Calculations on CrMo2Pd6Zn3 [Cmmm] with HSE (remark: not the ground state) yield a near-Fermi-level density of states (DOS, window half-width ≈ 0.4 eV) of 0.353 states/eV per atom, a spin polarization ratio near the Fermi energy of 18.47 % and a maximum site-projected spin moment of 3.839 μ_B.
In experiments on unstrained LiInTe2 (tetragonal, I-42d), the band gap is 1.5 eV (direct). With PBEsol+D3(BJ), we obtain for chalcopyrite LiInTe2 [I-42d] (+2.4% biaxial strain in the (110) plane, other dimensions held) a computed minimum vertical band gap of 1.455 eV.
Calculations on Y6AlCr2N3 [C2/m] with HSEsol (remark: not the ground state) yield a cell volume per atom of 19.8 Å^3/atom.
With GGA-PBEsol, we obtain for Au2CdSiSeTe3 [Cm] (on the lattice of Ag2CdSiSeTe3) (remark: doubtful: the gap is so narrow that the bands may be crossed or inverted) a computed minimum vertical band gap of 0.121 eV.